Simulation summary

Formula & Symmetry & Case & Functional & ΔE$_{f}$ [eV] \\
\hline
monoclinic NbBa$_{2}$Li$_{3}$N$_{4}$ & C2/c & neutral missing Ba atom, 60-site supercell, all Δμ = 0 relative to the elemental phases & r2SCAN+D3(BJ) & 5.11 \\